HSEsol predicts that NbW2S3Se3 [P3m1, trigonal] has a calculated band gap of 0.00 eV. HSE12 gives K2HgSiTe4 [I-42m, tetragonal] a calculated band gap of 1.81 eV.